Calculated properties

| compound | symmetry | functional | remark | enthalpy of formation [eV per atom] |
|---|---|---|---|---|
| Ir4Sb4SeS3 | R3 | revTPSS | doubtful: it includes the strain energy of another functional's geometry | -0.45 |